First-principles data

In<sub>4</sub>Al<sub>2</sub>AsSb<sub>5</sub> [C2]
functional: DFT (PBEsol)
E<sub>form</sub>: -0.11 eV/atom

La<sub>2</sub>Ni<sub>3</sub>PtGe<sub>4</sub> [P-4m2]
functional: HISS
electronic density of states near the Fermi level (within about 0.4 eV): 0.408 states/eV per atom

YPd2Zn4 [P42/mnm], (100) surface, 7.3 Å film
functional: hybrid DFT (HSE06)
calculated energy band gap: 0.00 eV

Ta6Zn7 [R-3m], (10-11) surface, 8.5 Å film
functional: DFT (r2SCAN)
workfunction: 4.13 eV